Simulation summary

[PBEsol] MgZr, (001) film, about 10 Å thick ({100} on the underlying cubic axes), with Zn for the outermost Mg: calculated band gap = 0.00 eV
[sX-LDA] SrLaNSe (space group Pca21, no. 29): calculated band gap = 2.02 eV
[HISS] Pd2Au5Ag2 (space group C2/m), (100) surface, 8.5 Å film: calculated band gap = 0.00 eV
[TM] NaZrS2 (space group R-3m, no. 166), (11-20) facet, d_slab = 7.2 Å: calculated band gap = 0.00 eV
[r2SCAN] Pt2Te (space group P63/mmc), (0001) surface, 8.7 Å film: calculated band gap = 0.00 eV
[HSE06] SrCa2Zn2Ga2 (space group R-3m, no. 166), (11-20) facet, d_slab = 9.0 Å: calculated band gap = 0.00 eV
[HSE12s] Ir4CoAl5 (space group P4/mmm, no. 123): calculated band gap = 0.00 eV
[optB86b-vdW] Mn2B (space group I4/mcm, no. 140): calculated band gap = 0.00 eV [experiment: Mn2B (phase not stated): band gap = 0 eV (a metal, no gap)]
[PBEsol] TlTaSe3 (space group Pnma, no. 62) (remark: doubtful: the gap is so narrow that the bands may be crossed or inverted): calculated band gap = 0.10 eV
[HSE06] LaBi3 (space group I4/mmm): calculated band gap = 0.00 eV
[HSE06] Sc2Ge2Se5 (space group Cm, no. 8), (010) facet, d_slab = 8.2 Å: calculated band gap = 2.03 eV
[HSE06] CoRuP2 (space group P21/m, no. 11), (001) facet, d_slab = 11.5 Å: calculated band gap = 0.00 eV